{"compound": "orthorhombic SnSrO3", "space_group": "Pnma, No. 62", "system": "ion: Mn2+, site: Sr", "method": "r2SCAN+U, scaled to measurement", "Mn²⁺ luminescence energy from r2SCAN+U [eV]": 2.07}
{"compound": "Ag2Y4Sb", "space_group": "I-42d, No. 122", "system": "(111) surface", "method": "r2SCAN+rVV10", "surface energy per unit area [J m⁻²]": 1.2}
{"compound": "AgMg3PdP3O12", "space_group": "Imma, No. 74", "method": "r2SCAN+rVV10", "formation energy from the elements [eV atom⁻¹]": -2.4}
{"compound": "CaSb2Te4", "space_group": "R-3m, No. 166", "method": "r2SCAN+rVV10", "theoretical density [g/cc]": 5.72, "energy above the convex hull of competing phases [meV per atom]": 39, "cohesive energy of the solid [eV atom⁻¹]": 3.15}
{"compound": "SnAl16In14TcSb32", "space_group": "P-42m, No. 111", "method": "r2SCAN+rVV10", "remark": "the magnetic order is undecided", "maximum local moment m_max [Bohr magnetons]": 0.59, "saturation magnetization [T]": 0.01, "ferromagnetic stabilization energy relative to the lowest competing magnetic order [meV per magnetic atom]": -1}
{"compound": "InCd7P16", "space_group": "P1, No. 1", "system": "carriers: holes", "method": "HSE06 without spin-orbit coupling, at 300 K", "hole density-of-states effective mass (HSE06, no SOC) [mₑ]": 1.06}
{"compound": "Ga3F8", "space_group": "Immm, No. 71", "method": "r2SCAN", "ε∞ (r2SCAN)": 2.11}
{"compound": "ScBe3Zn3Mg2LiSe10", "space_group": "Pm, No. 6", "method": "r2SCAN", "volume per atom [A^3/atom]": 21}
{"compound": "Ga2Pt4Ni", "space_group": "Ibam, No. 72", "method": "r2SCAN", "remark": "the magnetic order is undecided", "maximum local moment m_max [Bohr magnetons]": 0.54, "saturation magnetization [T]": 0.06, "magnitude of the spin polarisation of the Fermi-level density of states [%]": 15, "ferromagnetic stabilization energy relative to the lowest competing magnetic order [meV per magnetic atom]": 0.6}
{"compound": "V9S11", "space_group": "C2/m", "method": "r2SCAN", "remark": "the magnetic order is undecided", "maximum local moment m_max [Bohr magnetons]": 2.09, "saturation magnetization [T]": 0.00}
{"compound": "V4C3N", "space_group": "R-3m, No. 166", "method": "r2SCAN", "K0 [GPa]": 322}
{"compound": "NiLi2O3", "space_group": "C2/m, No. 12", "system": "neutral vacancy on the O sublattice (V_O)", "method": "r2SCAN+U", "total magnetic moment change ΔM upon vacancy formation [Bohr magnetons]": 0.00}
{"compound": "Ni3GeSbAs", "space_group": "Cmcm", "method": "r2SCAN", "formation energy from the elements [eV atom⁻¹]": -0.3}
{"compound": "CdAg2GeS4", "space_group": "I-4, No. 82", "method": "HSE06", "computed energy band gap [eV]": 2.0, "lab value": "CdAg2GeS4 (orthorhombic, Pna2_1, Pna21): band gap = 2.32 eV"}
{"compound": "Sr2NF", "space_group": "Pnma", "method": "r2SCAN", "formation energy from the elements [eV atom⁻¹]": -2.0}
{"compound": "Zn8SeS7", "space_group": "Pm, No. 6", "method": "r2SCAN+rVV10", "formation energy from the elements [eV atom⁻¹]": -0.9}
{"compound": "Ti3Ac2O9", "space_group": "P-3m1, No. 164", "method": "r2SCAN", "remark": "with spin-orbit coupling", "energy above the convex hull of competing phases [meV per atom]": 41}
{"compound": "InScSe2", "space_group": "R-3m, No. 166", "method": "r2SCAN+rVV10", "theoretical density [g/cc]": 4.87, "energy above the convex hull of competing phases [meV per atom]": 200, "cohesive energy of the solid [eV atom⁻¹]": 4.27, "electronic density of states at the Fermi level N(EF) [per eV per atom]": 0.40}
{"compound": "GaNaO2", "space_group": "Pnma, No. 62", "method": "a fit to the RPA's screening (on r2SCAN's bands)", "inverse screening length [Å⁻¹]": 1.35}
{"compound": "MoVTiN3", "space_group": "R3, No. 146", "method": "PBEsol", "modulus of elasticity in shear [GPa]": 260, "Young's modulus [GPa]": 625}
{"compound": "BiO2H2F", "space_group": "Pmmn, No. 59", "method": "r2SCAN+D4", "volume per atom [A^3/atom]": 11}
{"compound": "CdCu2SiTeS3", "space_group": "Cm, No. 8", "method": "HSE06", "computed minimum vertical gap between the valence and conduction bands [eV]": 1.84, "bandgap calculated with spin–orbit coupling (SOC) [eV]": 1.72, "theoretical density [g/cc]": 4.76, "energy above the convex hull of competing phases [meV per atom]": 47}
{"compound": "Ti2BN", "space_group": "P63/mmc, No. 194", "method": "r2SCAN", "volume per atom [A^3/atom]": 10}
{"compound": "Rh2CdS4", "space_group": "Fd-3m, No. 227", "method": "r2SCAN+rVV10", "K0 [GPa]": 114}